At the LAK on r²SCAN geometries level, a Ga atom (bonded to 4 O; 3.86 Å from the defect) at an O vacancy holding two H (charge +2; as one H on metal and a hydroxyl; the missing O was bonded to 2 In and 2 Zn; nearest metals Zn at 1.9 Å, In at 2.2 Å, In at 2.5 Å, Zn at 2.6 Å and Ga at 3.3 Å) in a-InGaZnO (In:Ga:Zn = 1:1:2) (remark: such values missed their lab check; a learned potential made the glass) shows a quadrupole interaction constant C_Q of the ⁷¹Ga nucleus of -6.4 MHz. At the PBEsol level, an α-In2Se3-type monolayer of Al2SSe2 (S-Al-Se-Al-Se from the bottom) (relaxed from a polar start, fourfold metal below and sixfold above) (remark: not checked against measurements; another form is lower than the polar one) shows an in-plane lattice constant of 3.669 Å, a height difference h between the uppermost and lowermost atomic planes of 6.12 Å, a height of the middle anion above the metals' mean of 0.366 Å, a vertical 2D polarization (up is positive) of -15.94 pC/m and an electrostatic potential difference (top vacuum minus bottom vacuum) of -1.800 V. At the rev-vdW-DF2//r²SCAN+rVV10 level, the ligand transfer F* + HCOOH → HCOO* + HF, which hands HCOO to a top Zr atom (originally bonded to 6 F) on β-phase ZrF₄(100) (1.54 nm² surface cell) (remark: r2SCAN+rVV10 missed its lab check on barriers; the product has a lower form; the saddle may be that of another motion) shows a highest overall barrier between any state and a later state, with the desorption step counted of 1.87 eV. According to r²SCAN+rVV10, polar Pca2₁ Hf₀.₅Zr₀.₅O₂ containing Sr on 3.12% of cation sites together with compensating O-site vacancies on 1.56% of O sites (Zr₁₆Hf₁₅SrO₆₃ SQS supercell, one configuration, matched to the polar phase's (111) plane at -3% biaxial strain, own lowest-energy orientation) (remark: not checked against measurements) has a shortest lattice parameter of the pseudocubic cell of 5.007 Å, an intermediate pseudocubic lattice parameter of 5.025 Å and a length of the longest pseudocubic cell edge of 5.194 Å. At the HSE06 level, the Al_Zr-Ta_Hf complex in ordered Hf₀.₅Zr₀.₅O₂ (space group #7) (polar orthorhombic phase, Hf and Zr in alternate (001) planes, charge -1, spin 1/2, about C1 symmetry, nucleus: Hf with 7 O at 2.04 to 2.25 Å, 3.49 Å from the atom with the most spin) (remark: hardly checked against measurements for such a metal; the isotropic part lacks core polarization) shows a ¹⁷⁷Hf Fermi contact hyperfine interaction of 17.7 MHz and a ¹⁷⁷Hf anisotropic hyperfine parameter b (A∥ = a + 2b) of 0.46 MHz. According to r²SCAN + harmonic transition-state theory, a Si₂Ge-back-bonded Ge dangling bond near the interface of SiO₂ with strain-free Si₀.₅Ge₀.₅(001) (0.9 Å into the Si0.5Ge0.5 from interface 1, total charge -1, reaction: Ge-H + H in a bond of the channel → bare Ge + H2) (remark: one path at one site in one model; the bonds that change differ from those named; only H's modes are counted; no tunnelling; the same calculation in HSE06 missed its lab check) has a deuterium kinetic isotope effect (kH/kD) on the forward rate constant at 125 °C of 1.6, a deuterium kinetic isotope effect (kH/kD) on the forward rate constant at 400 °C of 1.4, a hydrogen-to-deuterium isotope effect on the backward reaction rate at 125 °C of 2.1 and a hydrogen-to-deuterium isotope effect on the backward reaction rate at 400 °C of 1.9. According to r²SCAN-D4/SMD//B3LYP-D4, reaction of aqueous HF₂⁻ with the B(NH₂)₂–NHB(NH₂)₂ cluster (BN model) breaking the B–N bond (with 3 extra explicit water molecules and 1 M etchant, via an associative route) (remark: this method missed its lab check) has a Gibbs energy of activation at 25 °C taken as the largest increase from the reactants or any preceding minimum of 52.7 kJ/mol and a base-10 logarithm of the per-bond Eyring rate in s⁻¹ at 25 °C and an etchant concentration of 1 mol L⁻¹ of 3.6. At the rev-vdW-DF2//r²SCAN+rVV10 level, the etch step (*O)3Si(NH2) + H2O(g) → (*O)3Si(OH) + NH3(g) (H2O replacing NH2) on (101) face of α-cristobalite SiO₂ carrying 4.9 NH₂ per nm² (1.63 nm² surface cell) (remark: r2SCAN+rVV10 missed its lab check on barriers; the surface is metastable, as it has a lower form) shows an energy barrier from the adsorbed reactants to the transition state of 1.32 eV, a barrier height relative to the separated reactants of 0.81 eV and a ΔE‡_rev (adsorbed products → TS) of 1.36 eV. According to r²SCAN+rVV10, an In atom (in C2H6In; bonded to 2 C, and to 2 O of the surface) of reacted InMe3 (split into C2H6In (on O) and CH3 (on Al)) on clean amorphous Al₂O₃ (coverage = 0.90/nm2) (remark: one small patch, and a learned potential made the glass; other products may be lower) has a bond distance R(In–C) of 2.14 Å, a d_min(In_ads–O_surf) of 2.22 Å, a d_max(In–O) to the surface of 2.26 Å and a vertical position with respect to the top non-H surface atom prior to adsorption of 1.7 Å. According to LDA on r²SCAN+rVV10 geometries, a zero-bias MIM junction of FE ZrO₂(001) (Pca2_1) with Mo(110) on both sides (8 cation planes thick, bcc Mo strained to fit the film, abrupt single-domain model, polarization counted from cubic fluorite, with 1/2 O added and 1/2 H added for each outermost cation at its top interface) (remark: not checked against measurements) has a change in mean electron barrier of both interfaces on polarization reversal (Pup − P_down) of 0.06 eV and an energy difference between the two polarisation directions (upward minus downward) of -0.15 J m-2. At the HSE06 on r²SCAN geometries level, an O atom (bonded to 1 In, 2 Ga and 1 Zn; 3.69 Å from the defect) at an O vacancy with one H 2.4 Å away (charge -1; as H on metal; the missing O was bonded to 1 Ga and 2 Zn; the metals nearest to the vacant site are Zn at 1.5 Å, Ga at 1.6 Å, Zn at 1.6 Å, Zn at 3.5 Å and Ga at 3.6 Å) in low-density amorphous InGaZnO₄ (5.24 g/cm³) (remark: such values missed their lab check; a learned potential made the glass; metals trap two of the electrons, and in HSE06 such forms are almost never as stable as charge +1) shows a C_Q(¹⁷O) of 4.03 MHz. According to RPBE, Mg at the fcc Cu Σ27(115)[11̄0] symmetric tilt grain boundary (one solute per 1.00 nm² of boundary area) (remark: only its sign in r2SCAN was checked against measurements) has a free-surface minus interface segregation energy per solute atom (Rice-Wang, negative = embrittling), with the most stable site on either fracture surface of -0.10 eV. According to r2SCAN, interstitial O next to interstitial O in cubic Y2O3 (space group Ia-3) (charge 0, C1 symmetry, local vibrational mode: the 2nd highest of 2, mainly a stretch of O-O) (remark: its lab check passed, but had no case like this) has a ¹⁶O → ¹⁸O isotope shift of the harmonic frequency (both defect O atoms substituted) of -23.1 cm-1 and an isotopic shift in harmonic frequency on substituting ¹⁸O for ¹⁶O at a site 1.48 Å from the defect's O of -27.7 cm-1. According to LAK on r²SCAN geometries, a Ga atom (neighbours O at 1.85, 1.85 and 1.85 Å; nearest metal Ga at 2.78 Å; 1.99 Å from the defect) with the most spin in its sphere at an O vacancy (charge +1; the missing O was bonded to 3 Ga; nearest metals Ga at 1.9 Å, Ga at 2.0 Å, Ga at 2.4 Å, Ga at 2.9 Å and In at 3.7 Å) in amorphous In-Ga oxide (In:Ga = 1:5) (remark: not checked against measurements; a learned potential made the glass; the isotropic part lacks core polarization; this form is never the stable one in HSE06) has an A_iso(⁶⁹Ga) of 1299 MHz, a smallest-magnitude principal value of the ⁶⁹Ga hyperfine tensor of 1239 MHz, a principal value of A(⁶⁹Ga) with the second-largest magnitude of 1242 MHz and a ⁶⁹Ga hyperfine tensor eigenvalue of greatest magnitude of 1414 MHz. According to harmonic transition-state theory on optB88-vdW//rev-vdW-DF2, the surface reaction hfac(ads) + CH₃OH(ads) → Hhfac(ads) + CH₃O(ads) on Ir(211) (Hhfac: hexafluoroacetylacetone (enol), hfac: hexafluoroacetylacetonate) (remark: the same calculation in rev-vdW-DF2 missed its lab check on barriers) has a log10 of the forward rate coefficient in s⁻¹ per surface site at 200 °C, for unit coverages of the reactants of 11.0, a log10 of the forward rate coefficient in s⁻¹ per surface site at 300 °C, for unit coverages of the reactants of 11.0, a log10 of the forward rate coefficient in s⁻¹ per surface site at 400 °C, for unit coverages of the reactants of 11.1 and a log10 of the reverse rate constant in s⁻¹ at 300 °C, per site at unit coverages of 9.0. At the r²SCAN+rVV10 level, the band of the rock of CH3 bonded to C (mixed with the skeletal bend at Mo bonded to four N; the 4th highest in wavenumber of 4 such; one mode per cell) at the reacting site after the step N-H* + Mo(NtBu)2(NMe2)2 → N-Mo(NtBu)2(NMe2)* + HNMe2 on β-Si₃N₄(0001) with 6.0 NH₂/nm² and 6.0 NH/nm² (cell area 1.5 nm²) (remark: such values missed their lab check in r2SCAN+rVV10; the product may have lower forms; less sure, as it couples to atoms that were held) shows an ω_harm of 314 cm-1 and an ω_harm (D in place of H) of 278 cm-1. According to r2SCAN, Cr_Ir in orthorhombic IrSi (space group #62) (chemical potentials bounded by the elemental phases or spontaneous vacancy formation, competing compounds not considered) (remark: not checked against measurements) has a defect formation energy of dissolved Cr, Ir-rich chemical potentials, bulk Cr reference of 0.97 eV and a defect formation energy of dissolved Cr, Si-rich chemical potentials, bulk Cr reference of -0.49 eV. According to LDA + Kubo-Greenwood on PBEsol geometries, amorphous-phase Ti₃₆Si₂₄C₄₀ (quenched from the melt, no thermal motion) (remark: the same calculation in r2SCAN missed its lab check on glasses; glasses richer in Si come out far too low; some light atoms bonded to each other; not fully relaxed; a learned potential made the glass) has a ρ_res of 230 uOhm cm. According to r²SCAN+rVV10//rev-vdW-DF2, CH₃C(O)O/Rh(100) (remark: the same calculation in rev-vdW-DF2 missed its lab check) has a formation energy relative to CH₄(g), H₂O(g) and H₂(g) of 1.42 eV. At the PBEsol on r²SCAN+rVV10 geometries level, rutile TiO2 with 4 interstitial H and 1 Ti vacancy in 16 formula units (lowest-energy configuration found, relaxed to zero stress, space group P1, parent rutile axes with a ≤ b) (remark: this method missed its lab check; the rutile cell can't hold a distortion that may lower it) shows an electronic contribution to the permittivity along a of 6.79, an optical dielectric constant along the b axis of 6.78 and a cc component of the high-frequency dielectric tensor ε∞ of 7.91. At the harmonic transition-state theory on optB88-vdW//rev-vdW-DF2 level, the elementary step TaF₅* → TaF₄* + F* on TaSi₂(101̄2) (Si termination) with N(CH₃)₂ pre-adsorbed at 3.9 per nm² (surface cell area 1.53 nm²) (remark: the same calculation in rev-vdW-DF2 missed its lab check on clean surfaces' barriers; the layer rearranges into a higher form than its reference, and a lower one may exist; may be too fast, as any rise to the separated fragments isn't counted) shows a log10 of the forward rate constant in s⁻¹ at 200 °C of -1.8, a log10 of the forward rate constant in s⁻¹ at 300 °C of 0.3, a log10 of the forward rate constant in s⁻¹ at 400 °C of 1.8 and a log₁₀ of the reaction probability per gas-surface collision at 300 °C, without blocking by the layer of -12.1. At the optB86b-vdW level, monolayer SnS2 on a polar monolayer of α-In2Se3-type In2Te3 (2×2 on √3×√3 cells, rotated by 30°, the polar layer strained to fit, as the polar layer's dipole switches from away from SnS2 to toward it) (remark: not checked against measurements; rough, as the gap is nearly or fully closed) shows an ESP step change (top-side vacuum minus bottom-side vacuum) of 0.997 V, a change in conduction band offset (SnS₂ CBM minus polar-layer CBM) of -0.185 eV and a change in the mean on-site electrostatic potential of SnS₂ referenced to that of the polar layer of 0.162 V. According to RPBE, B diffusion along the Σ5 (001) twist grain boundary in bcc W (remark: the same calculation in r2SCAN missed its lab check) has an energy change on segregation from the lowest-energy site in bulk W (negative if energetically favourable) of -4.06 eV. At the harmonic transition-state theory on r²SCAN+rVV10//rev-vdW-DF2 level, the reaction Ti(N(CH3)2)2Cl2* → Ti(CH3NCH2)(N(CH3)2)Cl2* + H* on Si-terminated C54-TiSi2(111) precovered with 8.8 Cl per nm² (surface cell area 1.36 nm²) (remark: the same calculation in rev-vdW-DF2 missed its lab check on clean surfaces' barriers; the surface itself rearranges; the layer rearranges into a lower form than its reference; the barrier may be too high, as the path starts above the reactants' lowest state; counts from the reactant's rearranged layer; the top may be too high, as its layer is in a higher form than the reactant's; the search may have missed a lower arrangement of the layer; may include a further rebuilding of the surface; may be too fast, as any rise to the separated fragments isn't counted) shows a log10 of the forward rate constant in s⁻¹ at 200 °C of -5.0, a log10 of the forward rate constant in s⁻¹ at 300 °C of -2.0 and a log10 of the forward rate constant in s⁻¹ at 400 °C of 0.2. At the HSE06 level, N hopping between interstitial positions in cuprite (Cu₂O) (path: the lowest for long-range travel, charge +1) (remark: a rival form or path lies close; not checked against measurements) shows a pressure derivative of the migration barrier, dE_m/dP of -3.9 Å3. At the RPBE//rev-vdW-DF2 level, the reaction vtms* → Si(CH3)3* + CH2CH* on Al/Cu-terminated θ-CuAl2(101) (vtms: vinyltrimethylsilane, SiC5H12) (remark: the surface itself rearranges; the reactant is unbound in this method, so this means little) shows an energy barrier for the surface reaction from the adsorbed initial state of 1.38 eV. At the HSE06 level, As_Mg in cubic ordered Mg₀.₇₅Cd₀.₂₅Te (space group #215) (ordered alloy) shows a distance between As and its nearest neighbor Te in the 0 charge state of 2.78 Å, a displacement of As from the lattice site in charge state 0 of 0.64 Å, a distance between As and its nearest neighbor Te in the -1 charge state of 2.80 Å, a displacement of As from the lattice site in charge state -1 of 1.10 Å, a distance between As and its nearest neighbor Te in the -2 charge state of 2.65 Å and a displacement of As from the lattice site in charge state -2 of 2.08 Å. According to HSE06, the N_Si-Oᵢ complex in c-Si (spin-polarized, total moment 1 μB at charge state 0 and 0 μB at charge state -1) (remark: such values missed their lab check) has a spectral width of the emission at T = 0 K (h⁺ capture, initial q = -1) of 0.20 eV. At the r²SCAN+rVV10 level, the (110) surface of rutile SnO₂, bare before adsorption, with 4.7 H per square nanometre (1.29 nm² surface cell) (remark: a rebuilt layer, which a real surface needn't reach; electrons probably enter the slab's conduction band, so it's sensitive to the cell and method; sensitive to the slab's thickness) shows a q_O from Bader analysis before modification, averaged over surface O that will bond to 1 added H of -1.24 e, a mean net atomic charge (Bader) after modification, surface O with 1 added H neighbors of -1.25 e, a dbb(O–Sn), mean over intact back bonds, before modification, surface O bonded to 1 added H of 1.996 Å and a ⟨d(O–Sn)⟩ of the intact back bonds after modification for surface O bonded to 1 of the added H atoms of 2.133 Å. According to r2SCAN, an O atom (bonded to 1 In and 2 Ga; 3.20 Å from the defect) at interstitial H (charge -1; as a hydroxyl; nearest metals Ga at 2.4 Å, In at 2.6 Å, Ga at 2.7 Å, Ga at 2.8 Å and Ga at 3.1 Å) in amorphous ternary oxide containing indium and gallium in a mole ratio of 1 to 2 (remark: not checked against measurements; a learned potential made the glass; metals trap two of the electrons, and in HSE06 such forms are almost never as stable as charge +1; includes a lasting rearrangement of the glass; without the cell's charged background, about 0.2 eV higher per unit of positive charge; with the core hole its sign may differ) has an initial-state contribution to the O 1s binding energy shift from the average over O atoms in the defect-free film of 0.21 eV and an initial-state O 1s core-level shift (CLS) from the same atom's binding energy in the pristine structure of 0.10 eV. According to PBEsol on HSE06 geometries, Al on Si's site next to B on Si's site in 4H-SiC (space group P63mc) (4H polytype, charge -1, spin 1/2, on the hexagonal site of Si and the quasi-cubic site of Si, about Cs symmetry) has a combined contribution of all aluminum atoms to the net spin magnetisation of 0.01 electrons, a combined contribution of all boron atoms to the net spin magnetisation of 0.01 electrons, a combined contribution of all carbon atoms to the net spin magnetisation of 0.90 electrons and a combined contribution of all silicon atoms to the net spin magnetisation of 0.08 electrons. According to B3LYP-D4/C-PCM, the first transition state for cleavage of the Ge–Si bond in the SiGe cluster model Ge(SiH₃)(OH)₂-SiH₃ by OH⁻ in aqueous solution (2 further explicit waters, etchant at 1 mol/L, associative path; at this point: Ge-O forms and H transfer) has a Ge(central)–Si(leaving) bond length of 2.396 Å, an imaginary frequency magnitude of 836 cm-1, a forming Ge–O bond distance of 2.968 Å and a ∠(incoming group···central atom–leaving group) of 73 degrees.